First-principles data

CaBe5As4 in P-3m1 by r2SCAN → directionally averaged hole effective mass (harmonic mean) 0.313 mₑ
LuZrTaO6 in P42nm by PBEsol → directionally averaged hole effective mass (harmonic mean) 2.746 mₑ, isotropic shear modulus μ (Hill approximation) 90.84 GPa, polycrystalline Young's modulus (Hill) 237.4 GPa, elastic modulus C$_{11}$ 254.5 GPa, elastic modulus C$_{12}$ 181.7 GPa